crystal	symmetry	system	functional	remark	result
TiB2	P6/mmm	Y on Ti's site	optB86b-vdW on r²SCAN geometries	not checked against measurements; may not be converged with the cell's size	solution energy (against bulk Y and bulk Ti) 2.68 eV
Al1 Sc1	Pm-3m, #221	Sb substitutional on Al	optB86b-vdW on r²SCAN geometries	not checked against measurements	solution energy (against bulk Sb and bulk Al) 0.23 eV
IrSi (iridium monosilicide)	Pnma, #62	W substitutional on Si	r2SCAN meta-GGA	not checked against measurements	solution energy (against bulk W and bulk Si) 2.51 eV
TaN (tantalum(III) nitride)	P-6m2, #187	Bi substitutional on N, chemical potentials bounded by the elemental phases or spontaneous vacancy formation, competing compounds not considered	r2SCAN meta-GGA	not checked against measurements	solution energy (Ta-rich, Bi from bulk Bi) 11.50 eV; solution energy (N-rich, Bi from bulk Bi) 14.16 eV